DFT results

- free-standing wurtzite (P6_3mc) GaN(0001) slab with 6 cation layers, 2×2 cell, with 2 × (F⁻ added on the positive face and H⁺ added on the negative face) per 35 Å² cell: r2SCAN+rVV10 (remark: not checked against measurements; includes the effect of the field from its faces' net charge) surface excess stress per side of the slab, parallel to the 6.37 Å cell axis (negative if compressive) -2.32 N/m, surface excess stress per side of the slab, at right angles to the 6.37 Å cell axis (negative if compressive) -1.88 N/m, per-face excess shear stress magnitude along the 6.37 Å cell vector 0.33 N/m